DFT results

Formula, Case, Functional, Remark, σ_surf along the 5.21 Å cell vector (tension-positive convention) [N/m], Surface stress in the in-plane direction orthogonal to the 5.21 Å edge of the surface cell (positive values tensile) [N/m], Shear surface stress along the 5.21 Å cell edge (absolute value) [N/m]
free-standing (110) slab of nonpolar orthorhombic (Pbcn) Hf₀.₅Zr₀.₅O₂ with 4 cation layers, "bare slab with cations ordered in alternating Hf and Zr planes, Miller indices for a 5.0 × 5.7 × 5.2 Å cell", r2SCAN+rVV10, not checked against measurements, -2.89, -0.25, 0.49